1. Ag3Al4 [I4/mmm, #139]: DFT-r2SCAN a 2.856 Å, c 28.19 Å
2. MoN [P6_3/mmc, #194], (11-20) face, film 4.3 angstroms in thickness: DFT (LDA) workfunction 4.58 eV; vs observed: MoN (phase not stated): work function = 5.33 eV (capacitor top electrode material)
3. NaLaO2 [I4_1/amd, #141], (110) face, film 6.8 angstroms in thickness: PBE+D3 (remark: doubtful: it includes the strain energy of another functional's geometry) surface energy 1.46 J m-2
4. PdNiGeSi [Pmn2_1, #31], (100) face, film 7.0 angstroms in thickness: DFT-PBE mean density of states in a window of roughly ±0.2 eV centred on EF 0.389 states/eV per atom
5. MgZrSb2 [R-3m], S substituting for Sb, 1 in 14: PET-OMAD-S (machine-learned potential) ΔE_sub -1.84 eV
6. Cs2PdF6 [Fm-3m], (110) surface, 6.3 Å film: DFT-r2SCAN E_vac − E_CBM 4.67 eV
7. BiTeI [P63mc], sheet, 4 layers: PBE0@PBE (remark: doubtful) ionization potential (IP) 5.08 eV
8. Hg2SSe [P6_3mc, #186], (10-10) face, film 11.3 angstroms in thickness: DFT-PBE average distance from each atom to its closest neighbor 2.562 Å, extent of the slab's atomic coordinates along the surface normal 10.38 Å, min. internuclear distance 2.420 Å